First-principles data

Cd3HgSe2STe (Cm) was studied in HSE03, where its bulk modulus equals 48 GPa.